Simulation summary

1. CaMg4Au2 (P42/mnm): r²SCAN electrons per atom (filled shells, Au 5d) 9.8, band centre from the Fermi level (filled shells, Au 5d) -5.07 eV
2. Y4AuC2S (P-6m2): r²SCAN electrons per atom (filled shells, Y 4d) 1.9, electrons per atom (filled shells, Au 5d) 9.6, band centre from the Fermi level (filled shells, Au 5d) -5.12 eV, electrons per atom (filled shells, C 2p) 3.4, band centre from the Fermi level (filled shells, C 2p) -1.80 eV, electrons per atom (filled shells, S 3p) 4.7
3. La₄MgPd₁₅ (P4/mmm, #123): r²SCAN electrons per atom (filled shells, La 5d) 2.2, band centre from the Fermi level (filled shells, La 5d) -2.95 eV, electrons per atom (filled shells, La 4f) 0.3, band centre from the Fermi level (filled shells, La 4f) -2.39 eV, electrons per atom (filled shells, Pd 4d) 9.3, band centre from the Fermi level (filled shells, Pd 4d) -2.57 eV
4. CoLa₄Zn₂ (P2₁/m, #11): r²SCAN electrons per atom (filled shells, Zn 3d) 9.9, band centre from the Fermi level (filled shells, Zn 3d) -7.10 eV
5. Li₃Nb₄O₁₂ (P1, #1): r²SCAN electrons per atom (filled shells, Nb 4d) 2.5, band centre from the valence band top (filled shells, Nb 4d) -3.36 eV, electrons per atom (filled shells, O 2p) 4.9, band centre from the valence band top (filled shells, O 2p) -1.99 eV
6. C16H18CuO10 (P-1): r2SCAN+rVV10 electrons per atom (filled shells, Cu 3d) 9.2, band centre from the valence band top (filled shells, Cu 3d) -1.84 eV, electrons per atom (filled shells, H 1s) 0.6, band centre from the valence band top (filled shells, H 1s) -6.45 eV, electrons per atom (filled shells, C 2p) 2.7, band centre from the valence band top (filled shells, C 2p) -5.05 eV
7. W2AlSi3 (P4mm): r²SCAN electrons per atom (filled shells, W 5d) 5.4, band centre from the Fermi level (filled shells, W 5d) -2.64 eV, electrons per atom (filled shells, Al 3p) 2.1, band centre from the Fermi level (filled shells, Al 3p) -4.31 eV, electrons per atom (filled shells, Si 3p) 2.7, band centre from the Fermi level (filled shells, Si 3p) -4.29 eV
8. ThVB4 (Cmmm): r²SCAN electrons per atom (filled shells, B 2p) 2.4, band centre from the Fermi level (filled shells, B 2p) -3.81 eV
9. Al₂CuPd (P4/mmm, #123): r²SCAN electrons per atom (filled shells, Pd 4d) 9.4, band centre from the Fermi level (filled shells, Pd 4d) -4.56 eV, electrons per atom (filled shells, Cu 3d) 9.7, band centre from the Fermi level (filled shells, Cu 3d) -4.05 eV, electrons per atom (filled shells, Al 3p) 2.4, band centre from the Fermi level (filled shells, Al 3p) -4.49 eV
10. GeSiY (Cmcm, #63): r²SCAN electrons per atom (filled shells, Y 4d) 2.2, band centre from the Fermi level (filled shells, Y 4d) -2.26 eV, electrons per atom (filled shells, Ge 4s) 1.4, band centre from the Fermi level (filled shells, Ge 4s) -7.90 eV, electrons per atom (filled shells, Ge 4p) 2.7, band centre from the Fermi level (filled shells, Ge 4p) -2.39 eV
11. C₁₁H₁₀Br₂O₃ (P2₁, #4): r2SCAN+rVV10 electrons per atom (filled shells, C 2p) 2.7, band centre from the valence band top (filled shells, C 2p) -5.01 eV, electrons per atom (filled shells, H 1s) 0.7, band centre from the valence band top (filled shells, H 1s) -5.16 eV, electrons per atom (filled shells, O 2p) 4.6, band centre from the valence band top (filled shells, O 2p) -3.82 eV
12. C₁₀H₂₆Co₃N₄O₂₀P₄ (P1̄, #2): r2SCAN+U+rVV10 electrons per atom (filled shells, N 2p) 3.5, band centre from the valence band top (filled shells, N 2p) -5.26 eV, electrons per atom (filled shells, H 1s) 0.5, band centre from the valence band top (filled shells, H 1s) -7.28 eV, electrons per atom (filled shells, Co 3d) 7.2, band centre from the valence band top (filled shells, Co 3d) -2.20 eV
13. As₄Ni₄Ti₂Zr (Pm, #6): r²SCAN electrons per atom (filled shells, Zr 4d) 3.3, band centre from the Fermi level (filled shells, Zr 4d) -3.11 eV, electrons per atom (filled shells, Ti 3d) 3.0, band centre from the Fermi level (filled shells, Ti 3d) -2.31 eV, electrons per atom (filled shells, Ni 3d) 8.9, band centre from the Fermi level (filled shells, Ni 3d) -2.34 eV
14. BCrFe (Fmmm, #69): r²SCAN electrons per atom (filled shells, Cr 3d) 5.1, band centre from the Fermi level (filled shells, Cr 3d) -2.43 eV, electrons per atom (filled shells, Fe 3d) 6.7, band centre from the Fermi level (filled shells, Fe 3d) -2.84 eV, electrons per atom (filled shells, B 2p) 2.7, band centre from the Fermi level (filled shells, B 2p) -4.70 eV
15. Sc4Bi2SbTe (P2/m): r2SCAN+rVV10 electrons per atom (filled shells, Sc 3d) 1.8, band centre from the Fermi level (filled shells, Sc 3d) -2.63 eV, electrons per atom (filled shells, Bi 6s) 1.7, band centre from the Fermi level (filled shells, Bi 6s) -11.43 eV, electrons per atom (filled shells, Bi 6p) 4.0, band centre from the Fermi level (filled shells, Bi 6p) -2.86 eV
16. C12H20Cl2ORuS (P-1): r2SCAN+rVV10 electrons per atom (filled shells, O 2p) 4.8, band centre from the valence band top (filled shells, O 2p) -3.52 eV, electrons per atom (filled shells, S 3p) 2.4, band centre from the valence band top (filled shells, S 3p) -6.41 eV, electrons per atom (filled shells, Cl 3p) 5.5, band centre from the valence band top (filled shells, Cl 3p) -2.08 eV
17. MgMnO₁₂V₄ (P1, #1): r2SCAN+U electrons per atom (filled shells, Mn 3d) 4.9, band centre from the valence band top (filled shells, Mn 3d) -4.08 eV, electrons per atom (filled shells, V 3d) 2.9, band centre from the valence band top (filled shells, V 3d) -4.52 eV, electrons per atom (filled shells, O 2p) 4.8, band centre from the valence band top (filled shells, O 2p) -3.89 eV
18. Eu₂F₁₀SnSr₂ (I4/mmm, #139): r²SCAN electrons per atom (filled shells, Eu 5d) 0.6, band centre from the Fermi level (filled shells, Eu 5d) -8.14 eV, electrons per atom (filled shells, Eu 4f) 6.9, band centre from the Fermi level (filled shells, Eu 4f) -0.21 eV, electrons per atom (filled shells, Sn 5s) 1.8, band centre from the Fermi level (filled shells, Sn 5s) -7.19 eV
19. Rh6Ga5Si (Immm): r²SCAN electrons per atom (filled shells, Rh 4d) 8.4, band centre from the Fermi level (filled shells, Rh 4d) -3.21 eV, electrons per atom (filled shells, Ga 4s) 1.0, band centre from the Fermi level (filled shells, Ga 4s) -8.22 eV, electrons per atom (filled shells, Ga 4p) 2.1, band centre from the Fermi level (filled shells, Ga 4p) -4.91 eV
20. La₁₁Mg₉Ni₄ (Cmmm, #65): r²SCAN electrons per atom (filled shells, La 5d) 2.7, band centre from the Fermi level (filled shells, La 5d) -1.40 eV, electrons per atom (filled shells, La 4f) 0.1, band centre from the Fermi level (filled shells, La 4f) -1.05 eV, electrons per atom (filled shells, Ni 3d) 8.9, band centre from the Fermi level (filled shells, Ni 3d) -1.78 eV
21. Sc4SiC2Bi (P-6m2): r²SCAN electrons per atom (filled shells, Sc 3d) 1.7, electrons per atom (filled shells, Si 3p) 3.0, band centre from the Fermi level (filled shells, Si 3p) -1.99 eV, electrons per atom (filled shells, C 2p) 3.5, band centre from the Fermi level (filled shells, C 2p) -2.13 eV, electrons per atom (filled shells, Bi 6s) 1.8
22. Br₉Cu₂K₃Ni (C2/m, #12): r2SCAN+U+rVV10 electrons per atom (filled shells, Br 4p) 5.6, band centre from the valence band top (filled shells, Br 4p) -1.85 eV
23. Al₂Mg₅Sr (Immm, #71): r²SCAN electrons per atom (filled shells, Al 3p) 3.7, band centre from the Fermi level (filled shells, Al 3p) -1.88 eV
24. Ba₇Ca₂Mn₃O₂₀V₂ (R3̄m, #166): r2SCAN+U electrons per atom (filled shells, O 2p) 5.1, band centre from the valence band top (filled shells, O 2p) -2.56 eV
25. Na5Sm4Si4O16F (I-4): r²SCAN electrons per atom (filled shells, Sm 5d) 1.2, band centre from the valence band top (filled shells, Sm 5d) -2.65 eV, electrons per atom (filled shells, Si 3p) 0.9, band centre from the valence band top (filled shells, Si 3p) -3.49 eV, electrons per atom (filled shells, O 2p) 5.1, band centre from the valence band top (filled shells, O 2p) -1.89 eV
26. Na4MgH6 (Cc): r²SCAN electrons per atom (filled shells, H 1s) 1.6, band centre from the valence band top (filled shells, H 1s) -1.41 eV
27. C₉H₆N₁₂S₄Zn₄ (R3m, #160): r2SCAN+rVV10 electrons per atom (filled shells, Zn 3d) 9.9, band centre from the valence band top (filled shells, Zn 3d) -5.64 eV, electrons per atom (filled shells, C 2p) 2.4, band centre from the valence band top (filled shells, C 2p) -5.33 eV, electrons per atom (filled shells, N 2p) 3.7, band centre from the valence band top (filled shells, N 2p) -4.93 eV
28. Ag₄Ba₂Ge₃In (P4̄m2, #115): r²SCAN electrons per atom (filled shells, In 5p) 2.3, band centre from the Fermi level (filled shells, In 5p) -2.65 eV, electrons per atom (filled shells, Ge 4s) 1.7, band centre from the Fermi level (filled shells, Ge 4s) -8.17 eV, electrons per atom (filled shells, Ge 4p) 3.4, band centre from the Fermi level (filled shells, Ge 4p) -2.19 eV
29. Tl2InPuBr6 (P21/c): r2SCAN+U electrons per atom (filled shells, Tl 6s) 2.0, band centre from the valence band top (filled shells, Tl 6s) -4.13 eV, electrons per atom (filled shells, Tl 6p) 0.7, electrons per atom (filled shells, In 5s) 1.9, band centre from the valence band top (filled shells, In 5s) -2.37 eV, electrons per atom (filled shells, In 5p) 0.8
30. Cl₆CsNaTh (P3̄1c, #163): r2SCAN+rVV10 electrons per atom (filled shells, Cs 5p) 6.0, band centre from the valence band top (filled shells, Cs 5p) -5.36 eV, electrons per atom (filled shells, Th 6d) 2.0, electrons per atom (filled shells, Th 5f) 0.6, band centre from the valence band top (filled shells, Th 5f) -0.48 eV, electrons per atom (filled shells, Cl 3p) 5.5
31. MgPd6Ag2 (P42/mnm): r²SCAN electrons per atom (filled shells, Pd 4d) 9.4, band centre from the Fermi level (filled shells, Pd 4d) -2.24 eV, electrons per atom (filled shells, Ag 4d) 9.8, band centre from the Fermi level (filled shells, Ag 4d) -4.45 eV
32. Ba2YSb2 (Ibam): r2SCAN+rVV10 electrons per atom (filled shells, Ba 5p) 6.0, band centre from the Fermi level (filled shells, Ba 5p) -14.74 eV, electrons per atom (filled shells, Y 4d) 2.2, electrons per atom (filled shells, Sb 5s) 1.7, band centre from the Fermi level (filled shells, Sb 5s) -9.36 eV, electrons per atom (filled shells, Sb 5p) 4.5